DFT results

r2SCAN+rVV10 gives Hf₃NiN in No. 63 a net magnetic moment μ of 0.00 μB per atom. r2SCAN predicts that BiTaO₄ in No. 4 has a net magnetic moment μ of 0.00 μB per atom. PBE gives Hf2TaWTe2 in P4mm a net magnetic moment μ of 0.00 μB per atom. r2SCAN+rVV10 predicts that LaMnOTe in P21/m (remark: the magnetic order is undecided) has a net magnetic moment μ of 0.00 μB per atom. r2SCAN gives Rb₂BiTaO₆ in No. 225 a net magnetic moment μ of 0.00 μB per atom. r2SCAN+rVV10 gives YIrI in No. 164 a net magnetic moment μ of 0.00 μB per atom. r2SCAN predicts that ReBeP in No. 107 has a net magnetic moment μ of 0.00 μB per atom. r2SCAN+D4 gives LuCuSe2 in P3m1 a net magnetic moment μ of 0.00 μB per atom. r2SCAN+rVV10 predicts that aragonite-type AmBO₃ has a net magnetic moment μ of 0.00 μB per atom. r2SCAN gives Zr6As2O in C2/m a net magnetic moment μ of 0.00 μB per atom. r2SCAN gives V₃CN in No. 1 a net magnetic moment μ of 0.00 μB per atom. vdW-DF-cx predicts that 2H-NbSe2 in P63/mmc has a net magnetic moment μ of 0.00 μB per atom. PBE gives NdGa in Cmcm (remark: 4f moments left out) a net magnetic moment μ of 0.00 μB per atom. PBE predicts that WN in No. 166 has a net magnetic moment μ of 0.00 μB per atom. r2SCAN gives Cu₂Mn₃O₈ in No. 12 (remark: the magnetic order is undecided) a net magnetic moment μ of 0.23 μB per atom. r2SCAN+U predicts that NiMn₄F₁₀ in No. 136 has a net magnetic moment μ of 0.00 μB per atom. r2SCAN predicts that SiCO₄ in No. 82 has a net magnetic moment μ of 0.00 μB per atom. r2SCAN predicts that Cs2Al2As2O7 in P-3m1 has a net magnetic moment μ of 0.00 μB per atom. PBE predicts that Rb2LiLuCl6 in Fm-3m has a net magnetic moment μ of 0.00 μB per atom. PBE predicts that MgMoTeO₆ in No. 18 has a net magnetic moment μ of 0.00 μB per atom. r2SCAN predicts that K₄Mn₃H₂S₆ in No. 5 has a net magnetic moment μ of 0.33 μB per atom. r2SCAN predicts that Hf₂Ta₂O₉ in No. 14 has a net magnetic moment μ of 0.00 μB per atom. r2SCAN+rVV10 gives Li3WO3F3 in Cm a net magnetic moment μ of 0.00 μB per atom. r2SCAN gives MnCo5Be2 in R-3m a net magnetic moment μ of 1.24 μB per atom. r2SCAN+rVV10 gives LiMnF4 in P21/c a net magnetic moment μ of 0.00 μB per atom. r2SCAN predicts that LaEuAl2O6 in Imm2 has a net magnetic moment μ of 0.60 μB per atom. r2SCAN predicts that K₂Ti₂O₅ in No. 129 has a net magnetic moment μ of 0.00 μB per atom. HSEsol predicts that zinc-blende AlP in No. 216 has a net magnetic moment μ of 0.00 μB per atom. r2SCAN+rVV10 predicts that Sr2SeI2 in P-3m1 has a net magnetic moment μ of 0.00 μB per atom. r2SCAN+rVV10 predicts that CsCuCl₃ in No. 14 has a net magnetic moment μ of 0.00 μB per atom. r2SCAN+U gives CaFeF₆ in No. 15 (remark: the magnetic order is undecided) a net magnetic moment μ of 0.00 μB per atom. r2SCAN+U gives Co3Sb4O6F6 in R3 a net magnetic moment μ of 0.00 μB per atom.